Calculated properties

formula; system; method; remark; result
O vacancy with added 2 H near the interface of SiO2 on the polar faces of 4H-SiC; 2.6 Å into the a-SiO2 from interface 1, (0001) Si face of 4H-SiC in contact with SiO2; r2SCAN meta-GGA; "one site in one model; not checked against measurements"; "binding energy (positive if bound) relative to 2 separate atoms of interstitial H 4.1 Å into the amorphous SiO2 (Fermi level at mid-gap of 4H-SiC) 3.07 eV; binding energy (positive if bound) relative to 2 separate atoms of interstitial H 4.1 Å into the amorphous SiO2 (Fermi level at the CBM of 4H-SiC) 2.82 eV"
Si vacancy containing 2 extra H near the interface of an amorphous SiO2 film on amorphous InGaZnO4; a-SiO2 side of interface 1, d = 1.8 Å; HSE06 hybrid DFT; "one site in one model; includes a wider rearrangement of the stack; an unsure charge correction; not checked against measurements"; H binding energy, positive when bound, referenced to 2 separate H_i 4.1 Å into a-SiO2, EF at the CBM of a-InGaZnO4 4.64 eV